DFT results

1. rupture of the Si-N bond of Si(NHSiH3)F2-NHSiH3 (cluster model of silicon nitride) in aqueous solution by the anion HO2⁻ with its O-O bond kept, microsolvated by 3 extra waters, 1 mol/L etchant, associative route: ωB97M-V/SMD//B3LYP-D4 (remark: this method missed its lab check) Gibbs energy of the reactant complex relative to the separated reactants (25 °C) 17.5 kJ/mol, Gibbs energy of the first transition state relative to the separated reactants (Si-O forms, 25 °C) 27.0 kJ/mol, Gibbs energy of the first intermediate relative to the separated reactants (adduct, 25 °C) -30.7 kJ/mol, Gibbs energy of the second intermediate relative to the separated reactants (adduct, 25 °C) 4.5 kJ/mol, Gibbs energy of the third transition state relative to the separated reactants (Si-N breaks, 25 °C) 15.7 kJ/mol, Gibbs energy of the product complex relative to the separated reactants (25 °C) -56.3 kJ/mol
2. clean Rh(111), surface Rh atom (bonded to 9 Rh, and to Ta of the adsorbate; 0.1 Å above the adsorbate-free surface's top heavy atom) beside the adsorbed product of the step TaCl5 → TaCl4* + Cl*, at a coverage of 1.01/nm²: r²SCAN on r²SCAN+rVV10 geometries (remark: the product may have lower forms) Bader charge of Rh (ground state) -0.31 e, Bader charge of Rh (with the core hole, counting its charge) -0.39 e
3. Mo in Im-3m, interstitial N paired with Cl substituting for Mo, 108-site supercell, pair distance 3.79 Å, no shared host neighbors, N coordinated to 6 Mo: DFT-r2SCAN change in the relaxation volume on pairing 0.1 Å³, largest displacement of a host atom 0.38 Å, Bader charge of Cl -0.79 e, shortest Cl-Mo distance 2.50 Å, displacement of Cl off the lattice site 0.42 Å, Bader charge of N -1.52 e
4. monoclinic ZrO2, substitutional Al on the Zr site next to an O-site vacancy (Al_Zr–V_O), charge +2, spin 1/2, on the O site with 3 Zr at a mean 2.09 Å, about C1 symmetry, nucleus: Zr with 7 O at 2.04 to 2.28 Å, 4.73 Å from the atom with the most spin: DFT-HSE06 (remark: the isotropic part lacks core polarization) axial ⁹¹Zr hyperfine coupling b (A∥ = a + 2b) -1.12 MHz
5. the third transition state in the aqueous oxidation of the Si-Si bond of SiH2(SiH3)-SiH3 (a cluster model of silicon) by HO2⁻, no further explicit waters, etchant at 1 mol/L, multistep oxidation; at this point: Si-O forms, Si-Si breaks and O-O breaks: ωB97M-V/SMD//B3LYP-D4 Si-Si Wiberg bond order (bond to the leaving group) 0.65, intrinsic atomic orbital charge on the central Si 0.55 e, intrinsic atomic orbital charge on the leaving Si 0.29 e
6. hydroxylated α-cristobalite SiO2(101) with 4.9 single silanols per nm², reaction O-H* + Fe(iPr-amd)2 → O-Fe(iPr-amd)* + HiPr-amd (first ligand exchange; iPr-amd = N,N'-diisopropylacetamidinato), periodic surface cell, 1.63 nm²: r²SCAN+rVV10 zero-point correction to the activation barrier (from the adsorbed state) -0.02 eV, zero-point correction to the transition-state energy (relative to the separated reactants) -0.03 eV, zero-point correction to the adsorption energy before reaction -0.02 eV, zero-point correction to the reaction energy (from the separated reactants to the separated products) 0.03 eV
7. bare (101)-oriented anatase TiO2 surface, etch step SF4(g) → F (on 1 Ti) + SF3 (on 1 O) (SF4 breaking its S-F bond), supercell cross-section 1.16 nm²: RPBE//r²SCAN+rVV10 (remark: not checked against measurements; the adsorbed state has already changed a bond) adsorption energy before reaction (negative if bound) 0.01 eV
8. amorphous phase of In-Ga-Zn-O with 2:3:1 cation stoichiometry, O vacancy holding one H (charge 0; as H on metal; the missing O was bonded to 2 In and 2 Ga; nearest metals Ga at 2.0 Å, Ga at 2.0 Å, In at 2.5 Å, In at 2.5 Å and In at 3.5 Å): DFT-r2SCAN (remark: not checked against measurements; a learned potential made the glass; this form is never the stable one in HSE06) standard deviation of the whole ESR pattern from In, Ga and H hyperfine splittings 128.7 mT, standard deviation of the whole ESR pattern from In, Ga and H hyperfine splittings (without the nucleus that adds most) 24.0 mT, participation ratio of the spin (as a share of a cell of about 170 atoms) 0.029
9. HfO2(-111) (monoclinic, hydroxylated, 2.3 terminal OH nm⁻² + 2.3 bridging OH nm⁻²), O atom (in C6H14O2Ti; bonded to C and Ti) of the adsorbed product of the step O-H* + O-Ti(OiPr)3* → (O)2Ti(OiPr)2* + iPrOH (earlier: Ti(OiPr)4 binds at O-H and loses OiPr as iPrOH), at a coverage of 0.76/nm²: r²SCAN+rVV10 (remark: the product may have lower forms) bond length O-C 1.42 Å, bond length O-Ti 1.79 Å, height above the adsorbate-free surface's top heavy atom 2.0 Å
10. Zn/W-codoped Hf0.5Zr0.5O2 in the antipolar Pbca phase, 6.25 cation% Zn and 6.25 cation% W, stress-free, Hf14Zr14Zn2W2O64 SQS supercell, one configuration: DFT (LDA) (remark: not checked against measurements) energy relative to the polar Pca21 phase -9.1 meV per formula unit
11. GaN, substitutional Mn on the Ga site next to a N self-interstitial (Mn_Ga–N_i), charge +1, spin 2, about Cs symmetry, nucleus: Ga with 4 N at 1.90 to 2.01 Å, 3.44 Å from the atom with the most spin, mean of 2 alike: DD-PBE0 on HSE06 geometries (remark: a state with opposed spins is lower; not HSE06's ground state; the isotropic part lacks core polarization) isotropic ⁶⁹Ga hyperfine coupling a 16.4 MHz, axial ⁶⁹Ga hyperfine coupling b (A∥ = a + 2b) 5.32 MHz
12. clean α-Al2O3(1-102) surface, etch step Cl2(g) → Cl (on 1 Al) + Cl (on 1 O) (Cl2 breaking its Cl-Cl bond), supercell cross-section 1.22 nm²: RPBE//r²SCAN+rVV10 (remark: not checked against measurements; a lower path may exist) activation barrier (from the adsorbed state) 0.73 eV, transition-state energy (relative to the separated reactants) 0.55 eV, reverse barrier 0.32 eV
13. amorphous In-Ga-Zn oxide (In:Ga:Zn = 1:2:1), Ga atom (bonded to 5 O; 2.79 Å from the defect) at an O vacancy (charge +2; the missing O was bonded to 1 In, 1 Ga and 1 Zn; nearest metals Zn at 2.4 Å, Ga at 2.8 Å, In at 2.9 Å, Ga at 3.1 Å and Ga at 3.2 Å): DFT-r2SCAN (remark: such values missed their lab check; a learned potential made the glass) quadrupole coupling C_Q of ⁷¹Ga 27.4 MHz, field-gradient asymmetry η 0.53
14. freestanding (110)-oriented rutile GeO2 (P42/mnm) film 6 cation layers thick, 2×1 lateral cell (36 Å²), no adsorbates, 1 substitutional Si at Ge sites, dopants in cation layer 1 from the surface: one-shot HSE06 on r²SCAN+rVV10 orbitals and geometries (remark: not checked against measurements) solution energy (taking up α-cristobalite and giving off rutile GeO2) 0.994 eV per Si
15. the reaction Al(CH3)3* → Al(CH3)2* + CH3* on Al-terminated Al3Ti(110) precovered with 17.9 Ti per nm², 1.4 nm² cell: harmonic transition-state theory on optB88-vdW//rev-vdW-DF2 (remark: the same calculation in rev-vdW-DF2 missed its lab check on clean surfaces' barriers; the surface itself rearranges; the program warned about an electronic state; the layer rearranges into a lower form than its reference; no saddle was found on the path) log10 of the backward rate constant in s⁻¹ (300 °C, per site at unit coverages) 2.7
16. the gas-phase ligand exchange SiH2(CH3)2 + BH3 → SiH3CH3 + BH2CH3: transition-state theory with Eckart tunneling on r²SCAN-D4//ωB97X-D3(BJ) (remark: not checked against measurements) log10 of the rate constant in cm³ molecule⁻¹ s⁻¹ (100 °C, high-pressure limit) -19.2, log10 of the rate constant in cm³ molecule⁻¹ s⁻¹ (200 °C, high-pressure limit) -18.0, log10 of the rate constant in cm³ molecule⁻¹ s⁻¹ (300 °C, high-pressure limit) -17.2, log10 of the rate constant in cm³ molecule⁻¹ s⁻¹ (400 °C, high-pressure limit) -16.6
17. wurtzite-type Zn0.67Mg0.33O containing Ga at 8.33% of cation sites and charge-balancing cation vacancies at 4.17% of cation sites, stress-free, Zn26Mg16Ga4O48 SQS supercell, one configuration: DFT-PBEsol (remark: the same calculation in r2SCAN+rVV10 missed its lab check) optical permittivity perpendicular to c 4.00, optical permittivity along c 4.08
18. reactant complex of the gas-phase abstraction Ni(Me-amd)2 + OH → Ni(CH3NC(CH2)NCH3)(Me-amd) + H2O, doublet; Me-amd: N,N'-dimethylacetamidinate: ωB97X-D3(BJ) C-H distance (bond that the reaction breaks) 1.10 Å, C-H Mayer bond order (bond that the reaction breaks) 0.94, O-H distance (bond that the reaction forms) 3.90 Å, O-H Mayer bond order (bond that the reaction forms) 0.00
19. N-vacancy–2F complex near the interface of an Al2O3 overlayer on Al0.25Ga0.75N(0001), in the Al0.25Ga0.75N, 1.5 Å away from interface 1 with Al2O3, gallium face (0001): TASK (remark: one site in one model; one charge is only metastable; includes a wider rearrangement of the stack; the defect moves or rebonds away from this site; the same calculation in HSE06 missed its lab check) transition level above valence band of Al0.25Ga0.75N (+2/+1) -0.64 eV
20. glassy Ga2O3, Ga atom (bonded to 5 O; 3.68 Å from the defect) at an O vacancy holding two H (charge 0; as two H on metals; the missing O was bonded to 3 Ga; nearest metals Ga at 1.8 Å, Ga at 1.9 Å, Ga at 2.0 Å, Ga at 2.8 Å and Ga at 3.2 Å): HSE06 on r²SCAN geometries (remark: such values missed their lab check; a learned potential made the glass) quadrupole coupling C_Q of ⁷¹Ga 21.0 MHz
21. hydroxylated wurtzite ZnO(10-10) with 3.0 terminal OH, 3.0 bridging OH and 3.0 H2O per nm², C atom (in C9H24HfN3; bonded to 2 H, N and C; one of 3 alike) of the adsorbed product of the step O-H* + Hf(NEtMe)4 → O-Hf(NEtMe)3* + HNEtMe, at a coverage of 0.75/nm²: r²SCAN on r²SCAN+rVV10 geometries (remark: the product may have lower forms) Bader charge of C (ground state) 0.45 e, Bader charge of C (with the core hole, counting its charge) -0.72 e, adsorbate's gain of Bader electrons with the core hole (which overstates the charge transfer) 0.08, range of the initial-state C 1s shifts over the like atoms (highest less lowest) 0.35 eV
22. amorphous phase of In-Ga-Zn-O with 1:3:2 cation stoichiometry, Zn atom (bonded to 4 O; 3.29 Å from the defect) at an O vacancy (charge +2; the missing O was bonded to 3 Ga and 1 Zn; nearest metals Ga at 2.1 Å, Ga at 2.3 Å, Ga at 2.3 Å, Zn at 2.4 Å and Ga at 3.0 Å): DFT-r2SCAN (remark: such values missed their lab check; a learned potential made the glass) quadrupole coupling C_Q of ⁶⁷Zn 46.9 MHz, field-gradient asymmetry η 0.17
23. a-InZnO (In:Zn = 1:3), O atom (bonded to 3 In and 2 Zn at 1.96 to 2.37 Å), quenched, defect-free, sample ID 5: DFT-r2SCAN (remark: such values missed their lab check; a learned potential made the glass; the sign means little, as η is near 1) quadrupole coupling C_Q of ¹⁷O -2.77 MHz, field-gradient asymmetry η 0.94
24. ZrSi2 in Cmcm, P at a vacancy trap on the Zr sublattice: DFT-r2SCAN (remark: not checked against measurements) log10 of the vacancies per host atom needed to trap half of the P (100 °C) -32.8, log10 of the vacancies per host atom needed to trap half of the P (400 °C) -18.3, log10 of the vacancies per host atom needed to trap half of the P (800 °C) -11.5
25. free-standing (-111) slab of monoclinic (P21/c) HfO2 with 6 cation layers, 2 H2O per face per 44 Å² cell, 2 Gd_Hf and 1 O vacancy, surface-layer dopants: PBEsol on r²SCAN+rVV10 geometries (remark: not checked against measurements) solution energy (taking up bixbyite Gd2O3 and giving off monoclinic HfO2) -0.179 eV per Gd
26. reaction 5 MoO2Cl2(g) + 18 SiH3N(CH3)2(g) → Mo5Si3(s) + 18 HN(CH3)2(g) + 5 SiCl2(g) + 10 SiO(g) + 18 H2(g): ωB97M(2) with measured sublimation enthalpies and rev-vdW-DF2's formation energy of the solid (remark: the same calculation in ωB97M-V missed its lab check) reaction enthalpy at 298 K 13.62 eV
27. LiF surface with (100) orientation, reaction Li* + F* + CF3COOH(g) → Li(CF3COO)* + HF(g) at a top Li atom (originally bonded to 5 F), 1.18 nm^2 surface supercell: r²SCAN+rVV10 (remark: not checked against measurements) reaction energy of the ligand's uptake 0.26 eV
28. reaction Al(N(CH3)2)(MeCp)* → Al(MeCp)* + N(CH3)2* on Al-terminated D023-ZrAl3(110): r²SCAN+rVV10//rev-vdW-DF2 (remark: this method puts whole depositions too far uphill) reaction energy (each species adsorbed separately) -0.18 eV
29. gas-phase abstraction MoH2(EtCp)2 + OH → MoH2(cyclo[C(CHCH3)CHCHCHCH])(EtCp) + H2O: PBE0-D3(BJ)//ωB97X-D3(BJ) (remark: the same calculation in ωB97M-V missed its lab check on transition metals' reaction enthalpies) reaction enthalpy at 298 K -122.3 kJ/mol
30. InAs(110) surface without adsorbates, neutral Zn atom on In's site, periodic surface cell, 1.57 nm²: RPBE//r²SCAN+rVV10 (remark: r2SCAN+rVV10 missed its lab check) segregation energy from the sixth atomic layer to the top atomic layer (negative if favourable) 0.11 eV, segregation energy from the sixth atomic layer to the second atomic layer (negative if favourable) 0.12 eV, segregation energy from the sixth atomic layer to the third atomic layer (negative if favourable) 0.03 eV, segregation energy from the sixth atomic layer to the fourth atomic layer (negative if favourable) 0.01 eV
31. a-InGaO (In:Ga = 1:5), O atom (neighbours Ga at 1.87 Å (which has 4 O), Ga at 1.88 Å (4 O), Ga at 1.97 Å (4 O); 1.99 Å from the defect) at an O vacancy (charge +2; the missing O was bonded to 1 In and 2 Ga; nearest metals Ga at 2.1 Å, Ga at 2.3 Å, In at 2.4 Å, Ga at 3.1 Å and Ga at 3.2 Å): r²SCAN with a full core hole (remark: such values missed their lab check; a learned potential made the glass; includes a lasting rearrangement of the glass) shift of the onset of the O K-edge absorption (relative to the same atom without the defect) 0.36 eV, shift of the centroid of the O K-edge absorption (relative to the same atom without the defect) -0.09 eV
32. HfSiO4 in I41/amd, N on O's site next to a vacancy of O, charge +3, atom: Hf with 6 O at 2.02 to 2.31 Å and 1 N at 2.34 Å, 2.3 Å from the defect: DFT-r2SCAN Bader charge of Hf (ground state) 2.71 e, change in the Bader charge of Hf (from the perfect crystal) -0.03 e